- Ag2CuSn (space group Pmmm, orthorhombic): HSE06 hybrid DFT (remark: doubtful: it relaxed to a cell whose proportions differ from the given one's by over 8%; without LO-TO splitting) highest phonon wavenumber at q = 0 (without LO–TO splitting) 154 cm-1
- MgTlO6I (space group P312, trigonal), at p = 4 GPa: r2SCAN meta-GGA (remark: without LO-TO splitting) highest phonon wavenumber at q = 0 (without LO–TO splitting) 730 cm-1
- Y4Sb3As (space group Pm-3m, cubic): HSE06 hybrid DFT (remark: doubtful: it includes the strain energy of another functional's geometry) enthalpy of formation -1.47 eV per atom
- InGa3PAs3 (space group R3m): DFT (PBEsol) (remark: without LO-TO splitting) highest phonon wavenumber at q = 0 (without LO–TO splitting) 326 cm-1
- Hf3ZrCN3 (space group I4mm, tetragonal): HSE06 hybrid DFT calculated energy gap 0.00 eV
- Ba2SrLa3N3O3 (space group Cm, monoclinic): DFT (PBEsol) (remark: doubtful: it relaxed to a cell whose proportions differ from the given one's by over 8%) volume 18.8 Å3/atom
- GaAl2B2N5 (space group Cm, monoclinic), sheared by +3.6% between the [001] and [010] axes: PET-MAD-S 1.6 (machine-learned potential) lowest zone-center optical phonon frequency (negative if imaginary) 180.0 cm-1
- Ta2TiW3 (space group Cmmm, orthorhombic): HSE06 hybrid DFT calculated energy gap 0.00 eV
- Ge2STe (space group Cm, monoclinic), (001) in-plane biaxial strain of +1%, no out-of-plane cell relaxation: DFT (PBEsol) strain energy E_s 1.389 meV/atom, average in-plane stress (σ_xx + σ_yy)/2 (tensile > 0) 0.960 GPa
- TaCu3 (space group Pm-3m): HSE06 hybrid DFT (remark: without LO-TO splitting) highest phonon wavenumber at q = 0 (without LO–TO splitting) 147 cm-1
- Cu2AlGaSTe3 (space group P1, triclinic): DD-r²SCANH calculated energy gap 1.60 eV
- LaH2Br (space group R-3m): SCAN+rVV10 calculated E_g^dir 3.174 eV